Computed values

| crystal | symmetry | system | method | remark | result |
|---|---|---|---|---|---|
| alpha-Al2O3 | R-3c | F on O's site, net spin 1 μB at charge 0 and 0 μB at charge -1 | HSE06 + one-dimensional multiphonon theory | one charge is never the lowest (negative U); it has rearranged away from the named sites; one vibration describes it poorly; from an extrapolated curve; such values missed their lab check badly, and real capture can be far faster | direct non-radiative multiphonon capture cross-section for electrons at room temperature, defect initially in charge state 0 2.3e-16 cm²; direct non-radiative multiphonon capture cross-section for electrons at 150 K, defect initially in charge state 0 2.6e-18 cm²; direct non-radiative multiphonon capture cross-section for electrons at 450 K, defect initially in charge state 0 1.6e-15 cm²; direct multiphonon electron capture coefficient at room temperature for the defect in charge state 0 4.4e-09 cm³/s; apparent activation energy for thermally activated electron capture, from σn(T) near 300 K, capture at charge 0 0.14 eV |
| Ge(100)-(2×1), with one H on each dimer atom, after replacing 1.6 H per nm² by Cl | - | 1.28 nm² cell | rev-vdW-DF2//r²SCAN+rVV10 | r2SCAN+rVV10 missed its lab check on level shifts | vacuum level shift relative to the unmodified surface, referenced to the electrostatic potential deep in the slab 0.56 eV |
| amorphous ternary oxide containing indium and gallium in a mole ratio of 1 to 2 | - | O atom (bonded to 1 In and 2 Ga; 2.91 Å from the defect) at an O vacancy (charge +2; the missing O was bonded to 2 Ga; nearest metals Ga at 1.9 Å, Ga at 2.7 Å, Ga at 2.8 Å, In at 2.8 Å and Ga at 3.1 Å) | HSE06 on r²SCAN geometries | such values missed their lab check; a learned potential made the glass | C_Q (e²qQ/h) of ¹⁷O 5.11 MHz |
| amorphous ternary oxide containing gallium and zinc in a mole ratio of 2 to 1 | - | O atom (bonded to 3 Ga and 1 Zn; to 2 Ga and 1 Zn without the defect; 2.44 Å from the defect) at interstitial H (charge -1; as H on metal; nearest metals Ga at 1.6 Å, Ga at 2.0 Å, Ga at 2.5 Å, Ga at 3.1 Å and Zn at 3.4 Å) | DFT-r2SCAN | such values missed their lab check; a learned potential made the glass; usually not the lowest form at this charge | C_Q (e²qQ/h) of ¹⁷O 2.59 MHz; electric field gradient asymmetry parameter 0.89 |
| vacancy on the Ga site near the interface of Al2SiO5 and GaN (0001) | - | in GaN, 6.1 Å from interface 1 (GaN (0001), Ga face, against Al2SiO5), 4 N neighbours | DFT-r2SCAN | one site in one model; the same calculation in HSE06 missed its lab check | defect transition level (0/-1) above EV of GaN 0.85 eV; defect transition level (-1/-2) above EV of GaN 1.26 eV; defect transition level (-2/-3) above EV of GaN 1.67 eV |
| gaseous Ge(vinyl)4 | - | name: tetravinylgermane | binary-encounter-Bethe (BEB) theory on G0W0 levels//ωB97X-D3(BJ) | this method missed its lab check | peak total electron-impact ionisation cross-section 24.9 Å² |
| Ru(tmm)(CO)3 adsorbed on Ru(0001) precovered with 7.5 CO per nm² | - | 1.59 nm² cell, tmm: trimethylenemethane | rev-vdW-DF2 | this method missed its lab check on clean surfaces | adsorption energy (negative values indicate binding) -2.71 eV |
| silicon carbide (SiC) | P63mc | O interstitial at the Si-core 90° basal Shockley partial dislocation, 4H polytype, Burgers vector 1/3⟨1-100⟩, line along ⟨11-20⟩, glide plane (0001), core structure: glide set, with the double-period reconstruction, one defect per 12.3 Å of line | HSE06 on r²SCAN geometries | the same calculation in r2SCAN missed its lab check in Si | dislocation binding energy for a Fermi level 0.6 eV above the valence band maximum, positive if attractive 4.08 eV; dislocation binding energy for a Fermi level 2.91 eV above the valence band maximum, positive if attractive 2.49 eV |
| amorphous Si3N4 slab bearing 4.3 NH2 and 4.3 NH per square nanometer of surface | - | etch step (*N)2SiF2 + HF(g) → (*N)SiF3 + *NH (HF breaking the Si-N back bond, with a neighbouring group of the surface as the proton's relay; once the site has reacted with 1 HF), reacting Si: initial d(Si-F) = 1.59, 1.61 Å, d(Si-N) = 1.73, 1.75 Å, 1.73 Å bond broken, 1.16 nm² supercell | r²SCAN+rVV10 | a proton is already shared or passed in the adsorbed state; one patch of a glass that a learned potential made; one site of one small amorphous model; the surface is metastable, as it has a lower form | vibrational zero-point correction to ΔE‡ with respect to the pre-reaction adsorption complex -0.04 eV; ΔE_ZPE of adsorption into the pre-reaction state 0.07 eV |
| nitrogen-vacancy–hydrogen complex near the interface of SiO2-capped polar GaN | - | at a depth of 5.9 Å in GaN, measured from interface 2 between its N face (000-1) and SiO2 | DFT-HSE06 | one site in one model | net spin moment, q = 0 0.00 μB; d_min of the H atom (bond to Ga, q = 0) 1.665 Å; atomic charge of H in the intrinsic atomic orbital basis, charge state 0 -0.18 e |
| gas-phase protolysis Cu(dmap)2 + HN(CH3)2 → Cu(N(CH3)2)(dmap) + Hdmap | - | Hdmap: 1-dimethylamino-2-propanol, dmap: 1-dimethylamino-2-propoxide | transition-state theory with Eckart tunneling on ωB97M-V//ωB97X-D3(BJ) | this method missed its lab check on rates | high-pressure-limit log₁₀(reaction efficiency per collision) at 100 °C -12.3; high-pressure-limit log₁₀(reaction efficiency per collision) at 200 °C -10.9; high-pressure-limit log₁₀(reaction efficiency per collision) at 300 °C -10.0; high-pressure-limit log₁₀(reaction efficiency per collision) at 400 °C -9.4 |
| the reaction Al(CH3)Cl* → Al(CH3)* + Cl* on Al-terminated Ni2Al3(10-11) | - | - | harmonic transition-state theory on optB88-vdW//rev-vdW-DF2 | the same calculation in rev-vdW-DF2 missed its lab check on barriers | log10 of the forward rate constant in s⁻¹ at 200 °C 12.1; log10 of the forward rate constant in s⁻¹ at 300 °C 12.1; log10 of the forward rate constant in s⁻¹ at 400 °C 12.2; log10(k_rev/s⁻¹) at 300 °C, per site at unit coverages 8.0 |
| amorphous indium gallium zinc oxide with an atomic ratio of In:Ga:Zn = 3:2:1 | - | O atom (bonded to 3 In; 3.20 Å from the defect) at interstitial H (charge +1; as a hydroxyl; nearest metals In at 2.5 Å, In at 2.5 Å, In at 2.6 Å, In at 3.1 Å and Ga at 3.3 Å) | DFT-r2SCAN | not checked against measurements; a learned potential made the glass; without the cell's charged background, about 0.2 eV higher per unit of positive charge; with the core hole its sign may differ | ΔEB(O 1s, initial state) with respect to the pristine-film O average -0.14 eV; initial-state O 1s core-level shift (CLS) from the same atom's binding energy in the pristine structure 0.34 eV |
| Ir(111), with a quarter layer of O in fcc hollows (2×2) | - | C atom (bonded to 3 F, and to O of the surface) of intact adsorbed CF3, coverage 0.98 per nm² | RPBE ΔSCF on r²SCAN+rVV10 geometries | not checked against measurements; a bond of the surface opens | C 1s BE shift from C with 4 bonded H neighbors in CH4 vapor (WF of the adsorbate-free surface added) 5.71 eV |
| amorphous In-Ga-Zn oxide (In:Ga:Zn = 2:3:1) | - | 24 In atoms, defect-free, quenched sample 5 | r²SCAN with semicore states | such values missed their lab check, which had only other elements; a learned potential made the glass | mean absolute ¹¹⁵In NQCC (C_Q) over all In nuclei 217 MHz; mean indium-115 quadrupolar coupling magnitude C_Q for the 8 atoms with 5 oxygen nearest neighbours 222 MHz; mean indium-115 quadrupolar coupling magnitude C_Q for the 16 atoms with 6 oxygen nearest neighbours 214 MHz |
| NH2-functionalized α-cristobalite SiO2(101) (4.9 groups/nm²) | - | Cl atom (no bond to the surface; accepting 3 H bonds from N) of reacted HCl (split into Cl (with no bond to the surface) and H (on N)), adsorbed at a surface density of 0.61 × 10¹⁴ per cm² | PBEsol ΔSCF on r²SCAN+rVV10 geometries | its lab check passed, but had no case like this; one of several forms of this termination; the surface is metastable, as it has a lower form; other products may be lower | Cl 2p3/2 BE (vs. E_vac of the adsorbate-free surface, one-point calibration to experiment) 201.46 eV |
| gallium nitride (GaN) | - | defect pair of a N vacancy defect and a Ge-on-Ga substitution, charge +1, spin 1/2, about C3v symmetry, nucleus: Ge with 3 N at 1.92 Å, part of the defect and with the most spin | r²SCAN on HSE06 geometries | the isotropic part lacks core polarization | ⁷³Ge isotropic HF parameter a -427 MHz; ⁷³Ge axial hyperfine parameter b (defined by A∥ = a + 2b) -13.4 MHz |
| initially bare Mo(100), after adsorbing 10.1 H per nm² | - | 0.79 nm² cell | r²SCAN+rVV10 | r2SCAN+rVV10's magnetism here may be an artefact | Q_Bader (mean, before modification) of surface Mo that ends up bonded to 2 added H -0.10 e; post-modification mean Bader charge of surface Mo bound to 2 added H 0.37 e; pre-modification average Mo–Mo back-bond distance (bonds that remain unbroken) at surface Mo sites that bind 2 added H 2.713 Å; dbb(Mo–Mo), mean over intact back bonds, after modification, surface Mo bonded to 2 added H 2.843 Å |
| transition state 3 of HF/H3O⁺ attack on the Zr-O bond of the ZrO2 model cluster Zr(OH)2F-OZr(OH)3 in water | - | 3 further explicit waters, etchant at 1 mol/L, its parts already together, a path on which the metal first binds the new group; at this point: Zr-O breaks | B3LYP-D4/C-PCM | - | internuclear distance of the scissile Zr–O bond to the leaving group 3.098 Å; imag. freq. (abs. value) 108 1/cm |
| interstitial O in amorphous Ga-Zn oxide (Ga:Zn = 1:2) | - | at a site where it rests at charge 0 as a peroxide ion, with O bonded to Ga at 1.86 Å, Zn at 2.09 Å, and O bonded to Zn at 1.91 Å, Zn at 2.12 Å | DD-PBE0 | a learned potential made the glass; not checked against measurements, and a related check on crystals missed; a single hole may be bound too weakly; one site in one model; includes a lasting rearrangement of the glass; a lower form of another sort isn't counted | effective correlation energy U -0.70 eV |
| amorphous ternary oxide containing indium and zinc in a mole ratio of 1 to 1 | - | H atom (neighbours In at 1.83 Å (which has 5 O), In at 2.07 Å (5 O), In at 2.29 Å (4 O); nearest O at 2.50 and 2.61 Å; H at 2.20 Å) at an O vacancy holding two H (charge 0; as two H on metals; the missing O was bonded to 3 In and 1 Zn; nearest metals Zn at 1.9 Å, In at 2.1 Å, In at 2.2 Å, In at 2.8 Å and In at 3.0 Å) | DFT-r2SCAN | such values missed their lab check, which had only other elements; a learned potential made the glass | nuclear quadrupole coupling constant C_Q of ²H 0.043 MHz; electric field gradient asymmetry parameter 0.73 |
| Rh(hfac)(CO)2 adsorbed on Rh(111) precovered with 5.7 NH per nm² | - | 1.57 nm² cell, hfac: hexafluoroacetylacetonate | rev-vdW-DF2 | - | maximum C-F bond length within the adsorbate 1.36 Å |
| gaseous HfI(NMe2)3 | - | name: tris(dimethylamido)iodohafnium | binary-encounter-Bethe (BEB) theory on G0W0 levels//ωB97X-D3(BJ) | not checked against measurements | total ionisation cross section σ_ion for 10 eV electrons 1.11 Å²; total ionisation cross section σ_ion for 12 eV electrons 3.52 Å²; total ionisation cross section σ_ion for 15 eV electrons 7.73 Å²; total ionisation cross section σ_ion for 20 eV electrons 15.8 Å²; total ionisation cross section σ_ion for 30 eV electrons 27.0 Å²; total ionisation cross section σ_ion for 50 eV electrons 35.2 Å² |
| Mo2C | Pbcn | Hf migration by the vacancy mechanism, on Mo's site, paired with a vacancy of Mo, axes a < c < b | PBEsol on r²SCAN geometries | not checked against measurements | binding energy of the solute–vacancy pair (positive values mean binding) 0.04 eV |
| isolated slab with 6 metal-atom layers built from bulk ferroelectric Pca21 Hf0.5Zr0.5O2 in the (001) orientation | - | c as polar axis, alternating Hf and Zr planes, 1×2 cell, positive face terminated by 2 OH⁻ and negative face by 2 H⁺, 2 Lu for Hf with 1 O vacancy per cell of 53 Å², dopants in the outermost cation layer on the negative side | one-shot HSE06 on r²SCAN+rVV10 orbitals and geometries | the same calculation in r2SCAN+rVV10 missed its lab check; includes a rearrangement of a face with the dopants in the middle | segregation energy of Lu from the film's middle, negative if favorable -0.148 eV per Lu |
| wurtzite beryllium oxide | - | defect pair of an O vacancy defect and a Li-on-Be substitution, charge state -1 | DFT-r2SCAN | leaves out electrons in basins with no nucleus | avg. Bader charge (4 Be sites, 2.8 Å from defect center) 1.72 e; q_Bader(O) for one atom 3.2 Å from the defect center -1.74 e |
| gaseous PHMe2 | - | name: dimethylphosphine | binary-encounter-Bethe (BEB) theory on G0W0 levels//ωB97X-D3(BJ) | this method missed its lab check | peak total electron-impact ionisation cross-section 10.8 Å² |
| H2S-covered zinc-blende ZnS(110) (one molecule per topmost Zn, degree of dissociation into SH and H equal to 1/3) | - | band of the S-H stretch of weakly hydrogen-bonded SH2 bonded to Zn (the 4th highest in wavenumber of 4 such; one mode per cell), cell area 1.2 nm² | DFT-PBEsol | not checked against measurements; rough, from few k-points | sum of the two in-plane components of the infrared intensity per cell 4100 km/mol |
| thermal ALD of Cu on Cu(111) from [Cu(iPr-amd)]2, then AlH3(N(CH3)3) | - | doses: 10 Pa for 2 s then 100 Pa for 10 s, with 5 s purges, iPr-amd: N,N'-diisopropylacetamidinate | a mean-field microkinetic model on rev-vdW-DF2 (worse than guessing on published processes) | this model missed its lab check; the precursor already loosens a ligand as it lands; the model has no sink for the precursor's carbon, so any that stays limits growth; unlimited, CVD-like growth from an endless supply of gas, off the film's composition, with solid Cu3Al favoured; the co-reactant alone keeps depositing its own metal | net growth per cycle (GPC) of Cu at 300 °C 4200 atoms/nm² |
| H at an interstitial site in amorphous In-Si oxide (In:Si = 5:1 at. ratio) | - | structure 4, 155 atoms per cell | DD-PBE0 + transition-state theory with r²SCAN prefactors | a learned potential made the glass; the activation energy is too high, to judge by measurements on In-Ga-Zn oxides | diffusion activation energy of the defect (charge state +1, 100–400 °C) 1.35 eV; common logarithm of the pre-exponential diffusion constant D₀ in cm² s⁻¹, charge state +1, 100 to 400 °C -1.1 |
| amorphous Al2O3 capped with amorphous ZrO2 | - | Zr atom (bonded to 5 O at 2.05 to 2.14 Å; 2.5 Å from the defect's centre; 0.9 Å into the amorphous ZrO2 from the interface) at an O vacancy (charge -1; spin moment 1 μB; 1.9 Å into the amorphous ZrO2 from the interface) in a stack | PBEsol ΔSCF on HSE06 geometries | atoms' shifts narrowly missed their lab check; one small model of the interface | initial-state (IS) core-level shift ΔEIS of Zr 3d, with the mean binding energy inside the defect-free amorphous ZrO2 taken as zero -0.96 eV |
| tetragonal Hf0.5Zr0.5O2:Sn (P42/nmc, Sn at 6.25% of cations) | - | in-plane lattice fixed to the polar phase's (111) plane at +2% biaxial strain, most stable orientation of this phase, one Hf15Zr15Sn2O64 special quasirandom structure | r²SCAN+rVV10 | the tetragonal cell is distorted, and is tetragonal only on average | average Bader charge per Sn atom 2.60 e; average Bader charge per Hf atom 2.73 e; average Bader charge per Zr atom 2.70 e; average Bader charge per O atom -1.35 e |